DFT results

| formula | space group | system | theory | remark | result |
|---|---|---|---|---|---|
| a-InGaO (In:Ga = 1:2) | - | Ga atom (bonded to 6 O; 2.57 Å from the defect) at interstitial H (charge -1; as a hydroxyl; nearest metals Ga at 2.5 Å, Ga at 2.6 Å, In at 2.9 Å, In at 3.1 Å and Ga at 3.3 Å) | r²SCAN | not checked against measurements; a learned potential made the glass; it may ionize in a larger cell; metals trap two of the electrons, and in HSE06 such forms are almost never as stable as charge +1; without the cell's charged background, about 0.2 eV higher per unit of positive charge; with the core hole its sign may differ | initial-state Ga 1s core-level binding energy shift relative to the Ga average in the defect-free film 0.18 eV; initial-state contribution to the Ga 1s binding energy shift, referenced to the same atom with no defect present 0.23 eV |
| hydrogen interstitial defect in a-In-Hf-O, In/Hf = 5/1 | - | structure 6, 155 atoms per cell | HSE06 (relaxed in HSE06) | a learned potential made the glass; the activation energy is too high, to judge by measurements on In-Ga-Zn oxides | percolation barrier for migration, referenced to the deepest site, charge +1 1.58 eV |
| a-Si3N4 with 4.3 NH2/nm² and 4.3 NH/nm² | - | etch step (*N)2SiF2 + HF(g) + HF(g) → (*N)SiF3 + *NH + HF(g) (HF breaking the Si-N back bond, with a second HF as the proton's relay; once the site has reacted with 1 HF), Si center, neighbors before reaction F (1.59 Å), F (1.60 Å), N (1.71 Å) and N (1.73 Å), scission of the 1.71 Å bond, 1.16 nm² cell | rev-vdW-DF2//r2SCAN+rVV10 | r2SCAN+rVV10 missed its lab check on barriers; a higher saddle may lie on the way; its edge-sharing tetrahedra may be unusually reactive; one patch of a glass that a learned potential made; one site of one small amorphous model; the surface is metastable, as it has a lower form | ΔETS vs. isolated reactants -0.38 eV; E(TS) − E(adsorbed products) 0.97 eV |
| BN(1L)/Ga2Se3(1L) stack (polar Ga2Se3, α-In2Se3 prototype) | - | √7×√7 on √3×√3 cells, rotated by 11°, the polar layer strained to fit, as the polar layer's dipole switches from away from BN to toward it | rev-vdW-DF2 | not checked against measurements; sensitive to the choice of valence shells | energy difference per unit area (final minus initial) 0.49 meV Å⁻² |
| Mo2C | Pbcn | La diffusing by the vacancy mechanism, substituting for Mo, with an Mo vacancy partner, cell setting a < c < b | r²SCAN | - | Bader charge on La in the most stable configuration 1.33 e; magnetic moment of La in the lowest-energy state 0 μ_B; defect relaxation volume in the ground state 4.0 Å^3; closest La-C contact in the lowest-energy structure 2.66 Å; closest La-Mo contact in the lowest-energy structure 2.77 Å |
| clean Al(111) | - | O atom (in H2O; bonded to 2 H, and to Al of the surface) of reacted H2O2 (split into H2O (on Al) and O (on Al)), adsorbed at an areal density of 0.91/nm² | RPBE ΔSCF on r2SCAN+rVV10 geometries | not checked against measurements; other products may be lower | vacuum-referenced O 1s binding-energy shift ΔEb (adsorbate-free work function φ added) from O attached to H and O in gaseous H2O2 -2.36 eV |
| oxygen vacancy (V_O) close to the interface of gallium-terminated GaAs(001) with Al2O3 | - | 0.1 Å into the amorphous Al2O3 from interface 1, the upper cation-terminated (001) face of GaAs against Al2O3 | HSE | one site in one model; one charge is only metastable; the glass itself may hold the carrier; includes a wider rearrangement of the stack; this method missed its lab check | Et − Ev (0/-1), GaAs 2.12 eV; Et − Ev (0/-2), GaAs 1.79 eV |
| In-Ga-Zn oxide (amorphous, 3:2:1 metal atomic ratio) | - | O atom (bonded to 2 In, 1 Ga and 1 Zn; 3.56 Å from the defect) at interstitial H (charge +1; as a hydroxyl; nearest metals In at 2.5 Å, In at 2.5 Å, In at 2.6 Å, In at 3.1 Å and Ga at 3.3 Å) | r²SCAN | such values missed their lab check; a learned potential made the glass; the sign means little, as η is near 1 | C_Q(¹⁷O) -2.03 MHz; quadrupolar asymmetry parameter ηQ 0.96 |
| gaseous Cr(OAc)3⁻ | - | quintet, anion of: tris(acetato)chromium | ωB97X-D3(BJ) | - | zero-point vibrational energy 4.174 eV |
| quartz (SiO2) | P3_221 | Hf-Hf pair (Hf_{Si}–Hf_{Si}), charge-state-specific ground-state geometry | HSE | the pair may not be bound; the supercell may bias an open shell's anisotropy; not checked against measurements | (0/-1) charge transition level above the VBM at -1.5% hydrostatic volume change 7.087 eV; (0/-1) charge transition level above the VBM at +1.5% hydrostatic volume change 7.042 eV; (0/-1) charge transition level above the VBM at -2% biaxial strain in the (001) plane 7.096 eV; defect level E(0/-1) − Ev in the most stable orientation, uniaxially stressed along [100] to -1% strain 7.071 eV; defect level E(0/-1) − Ev in the most stable orientation, uniaxially stressed along [100] to +1% strain 7.043 eV |
| cubic Y2O3 | Ia-3 | N on O's site next to Si on Y's site, charge -2, C1 symmetry, local vibrational mode: the 2nd highest of 3, mainly a stretch of O-Si | r²SCAN | its lab check passed, but had no case like this | harmonic vibrational frequency 706 1/cm; ω_harm (defect ²⁸Si → ³⁰Si) 699 1/cm; harmonic vibrational frequency with ¹⁸O substituted for ¹⁶O at an O site 1.73 Å from the defect Si atom 684 1/cm |
| H-covered Ge(100)-p(2×1) with all dimers doubly occupied (one H per dimer Ge) | - | C atom (in C4H12NSi; bonded to 2 H, N and C; one of 2 alike) of the adsorbed product of the step Ge-H* + SiH2(NEt2)2 → Ge-SiH2(NEt2)* + HNEt2, adsorbed at an areal density of 0.78/nm² | HSE06 ΔSCF on r2SCAN+rVV10 geometries | its lab check passed, but had no case like this; the product may have lower forms | C 1s binding energy (referenced to the vacuum level of the adsorbate-free surface, calibrated to one measured line) 290.53 eV |
| Mg at the Rh(111)/TiN(111) coincidence interface with N-terminated TiN | - | one solute per 1.00 nm² of interface, lattice-matched at 16:13 surface cells with a 13.9° twist, mismatch strain of -0.4% and -0.4% taken up by TiN | r²SCAN | not checked against measurements; an idealized interface, with no sites tried inside the TiN | segregation energy at the preferred site with respect to the substitutional position in bulk Rh (negative = exothermic) -1.13 eV |
| cubic BN | - | Cr substitutional on B (Cr_{B}), charge -2, spin 5/2, about Td symmetry, nucleus: N with 4 B at 1.55 to 1.59 Å, 3.0 Å from the atom with the most spin, mean of 12 alike | r2SCAN on HSE06 geometries | in a test radical the isotropic part was over 25% off the all-electron value | ¹⁴N Fermi contact hyperfine constant 1.76 MHz; ¹⁴N dipolar HFCC A_dip (A∥ = A_iso + 2A_dip) 0.21 MHz |
| W2C | P-31m | Be substitutional on W (Be_{W}) | RPBE on r2SCAN geometries | not checked against measurements | solution energy of Be relative to bulk Be and bulk W 0.72 eV |
| step cyclo[CH(SiH2)CHCHCHCH]* → (C5H5)* + SiH2* on Mo/Si-terminated tetragonal MoSi2(110) | - | - | harmonic transition-state theory on optB88-vdW//rev-vdW-DF2 | the same calculation in rev-vdW-DF2 missed its lab check on barriers | lg(k_fwd/s⁻¹) at 200 °C 6.9; lg(k_fwd/s⁻¹) at 300 °C 8.1; lg(k_fwd/s⁻¹) at 400 °C 9.0; log10 of the backward rate constant in site⁻¹ s⁻¹ at 300 °C and unit coverages 8.5 |